First-principles data

low-density amorphous structure of InGaZnO₄ at 5.24 grams per cubic centimetre, Zn atom (neighbours O at 1.89, 1.90 and 1.99 Å; nearest metal In at 3.30 Å; 2.07 Å from the defect) at an O vacancy (charge +2; the missing O was bonded to 1 Ga and 2 Zn; nearest metals Zn at 2.1 Å, Zn at 3.1 Å, Zn at 3.3 Å, Zn at 3.4 Å and In at 3.4 Å) by LAK on r²SCAN geometries (remark: such values missed their lab check; a learned potential made the glass; includes a lasting rearrangement of the glass) -> ⁶⁷Zn NQCC (C_Q) 47.7 MHz, asymmetry ηQ of the quadrupole coupling tensor 0.57
amorphous Ga-Zn oxide (Ga:Zn = 1:2), Zn atom (bonded to 4 O at 1.89 to 2.04 Å), defect-free, quenched sample 1 by LAK on r²SCAN geometries (remark: such values missed their lab check; a learned potential made the glass) -> ⁶⁷Zn NQCC (C_Q) 22.5 MHz